Computed values

compound & space group & system & observed & method & remark & result \\
\hline
TiSi2 & Fm-3m & - & - & r²SCAN & without LO-TO splitting & top optical phonon 314 cm⁻¹ \\
Hf$_2$ZrSnO$_8$ & I$\bar{4}$2m & - & - & r²SCAN & - & lattice constant a 5.073 Å; lattice constant c 10.52 Å; density 8.526 g/cm³; mean distance to the nearest neighbour 2.031 Å \\
EuSrSe2 & P4/mmm & - & - & GGA-PBE & - & volume 30.0 Å³ per atom \\
Bi2RuAlO6 & Fm-3m & - & - & GGA-PBE & doubtful & net moment 0.08 μB per atom \\
MgZnHf$_2$O$_6$ & R3 & - & - & GGA-PBEsol & - & shear modulus (Hill average) 61.54 GPa; Young's modulus (Hill average) 163.8 GPa; elastic constant C11 296.0 GPa; elastic constant C12 150.8 GPa; elastic constant C13 90.82 GPa \\
Na$_{11}$Li$_3$Ni$_2$O$_9$ & P1 & - & - & PBE+U & - & largest spin moment on one atom 1.790 μB \\
MgZn$_4$O$_5$ & P3m1 & +2% uniaxial deformation along [1$\bar{1}$00] & - & GGA-PBEsol & - & lattice constant a 3.289 Å; lattice constant c 25.82 Å; density 5.094 g/cm³; mean distance to the nearest neighbour 1.977 Å; shortest distance from Zn to its first shell of neighbours 1.978 Å; longest distance from Zn to its first shell of neighbours 1.990 Å \\
KNa$_6$VO$_6$ & R$\bar{3}$m & - & - & r²SCAN & - & largest spin moment on one atom 0.000 μB \\
Cd$_4$Hg$_2$SeS$_5$ & P3m1 & biaxial ε$_∥$ = +3%, (11$\bar{2}$0) plane & - & GGA-PBEsol & - & volume 26.2 Å³ per atom \\
TiSnSi$_2$O$_8$ & P3 & P3 configuration, 88% heteroatomic pairs & - & r²SCAN & doubtful: it includes the strain energy of another functional's geometry & energy of formation -2.67 eV per atom \\
GaAl2N3 & Cm & -0.75% biaxial strain in the (010) plane & - & GGA-PBEsol & - & hole mass (harmonic mean over directions) 0.652 m_e; energy relative to the unstrained cell 1.561 meV/atom; mean in-plane stress, positive in tension -2.976 GPa \\
wurtzite AlN & P63mc & - & band gap 6.2 eV (adamantine, 300 K) & r²SCAN & - & calculated smallest direct gap 4.936 eV \\
NaAg$_2$NbTe$_4$ & I$\bar{4}$2m & - & - & GGA-PBEsol & - & volume 32.9 Å³ per atom \\
silver vanadium trioxide (AgVO$_3$) & Fd$\bar{3}$m & - & - & r²SCAN & - & energy of formation -1.69 eV per atom \\
ScH$_2$Cl & P6/mmm & - & - & GGA-PBEsol & without LO-TO splitting & top optical phonon 1355 cm⁻¹ \\
In$_2$AlP$_2$As & P3m1 & - & - & GGA-PBEsol & - & calculated smallest direct gap 0.631 eV \\
WNi$_2$Al & Fm$\bar{3}$m & - & - & GGA-PBE & - & bulk modulus 212 GPa \\
ZrCo6Ge6 & P6/mmm & -0.8% biaxial strain in the (11-20) plane & - & GGA-PBEsol & - & density of states within about 0.4 eV of the Fermi level 0.676 states/eV per atom \\
ScInAl2Se6 & R3 & - & - & PBE0 & - & calculated smallest direct gap 2.843 eV \\
KTiPCl & R3m & same cell size and shape as KTiPBr & - & LDA & - & density of states within about 0.2 eV of the Fermi level 0.586 states/eV per atom; mean Fermi velocity 0.906 10⁵ m/s; spin polarisation near the Fermi level 79.12 %; largest spin moment on one atom 0.674 μB \\
lithium bismuthate (LiBiO$_3$) & R$\bar{3}$ & - & - & SevenNet-0+D3(BJ) (machine-learned potential) & - & lowest optical phonon at the zone centre (negative if imaginary) 86.73 cm⁻¹ \\
CuFeC$_2$O$_6$ & R$\bar{3}$ & biaxial ε$_∥$ = -0.75%, (0001) plane & - & GGA-PBE & - & lattice constant a 4.679 Å; lattice constant c 15.46 Å; density 4.069 g/cm³; mean distance to the nearest neighbour 1.464 Å; shortest distance from Fe to its first shell of neighbours 2.082 Å; longest distance from Fe to its first shell of neighbours 2.082 Å \\
CdMg$_3$S$_4$ & P3m1 & - & - & PBE0@PBE & - & calculated band gap 3.87 eV \\
molybdenum mononitride (MoN) & P6$_3$/mmc & - & - & BLYP & - & density of states within about 0.2 eV of the Fermi level 0.435 states/eV per atom; energy relative to the P63mc structure 22.11 meV/atom \\